## Mo (No. 229), interstitial C paired with interstitial N, supercell size: 108 sites
PBEsol on rescaled r2SCAN geometries results
remark: not checked against measurements; the interaction reaches far, so further shells and periodic images may matter
binding energy of the lowest-energy configuration found (positive = attractive): 0.373 eV